First-principles data

| Compound | System | Theory | Remark | std dev of initial-state ΔBE(Zn 1s) over atomic sites [eV] | Minimum initial-state ΔBE(Zn 1s) referenced to the average BE [eV] | Most positive initial-state Zn 1s chemical shift from the average binding energy of these zinc atoms [eV] |
|---|---|---|---|---|---|---|
| amorphous multicomponent oxide with In, Ga and Zn cations in a mole ratio of 1:1:4 | 48 Zn atoms, sample 5, generated by quenching, no defect introduced | r2SCAN | not checked against measurements; a learned potential made the glass | 0.22 | -0.49 | 0.55 |